With rSCAN, we obtain for Ta2NbWRu4 in P4mm, No. 99 (at 8 GPa) a density of states within about 0.2 eV of the Fermi energy of 0.886 states/eV per atom. With GGA-PBE, we obtain for La2O3 in Pbcn, No. 60 (remark: doubtful) an electron band mass of 1.86 m₀. Calculations on L21 FeCo2Si with PW91 (remark: doubtful) yield a density of states within about 0.2 eV of the Fermi energy of 0.982 states/eV per atom and a degree of spin polarisation around E_F of -60.95 %. Calculations on ScInGa2O6 in P3m1, No. 156 (at 4 GPa) with GGA-PBEsol yield an average volume per atom of 11.3 A^3/atom.